[PBEsol ΔSCF on r2SCAN geometries] cubic gallium phosphide, pair made of a N-on-P substitution and a Te-on-P substitution, charge +1, atom: Te with 4 Ga at 2.63 to 2.67 Å, part of the defect (remark: such values missed their lab check, which had only other elements; one k-point can split like atoms by about 0.3 eV): core-level Te 3d binding-energy shift (relative to Te on P's site at charge +1) = -0.03 eV
[HSE06 ΔSCF on r2SCAN geometries] zinc-blende CdTe (F-43m), In on Cd's site next to a vacancy of Te, charge -1, atom: Te with 3 Cd at 2.80 to 2.83 Å and 1 In at 3.10 Å, 3.1 Å from the defect (remark: such values missed their lab check, which had only other elements): core-level Te 3d binding-energy shift (relative to the perfect crystal) = -0.52 eV